First-principles data

formula & space group & functional & result \\
\hline
C11H13BrO3 & C2 & r2SCAN+rVV10 & E_form -0.27 eV/atom \\
barium copper aluminum fluoride Ba2Cu2AlF11 & P32 & r2SCAN & splitting between the top valence band and the next same-spin band 0.03 eV; absolute energy difference between the majority- and minority-spin VBMs 0.01 eV \\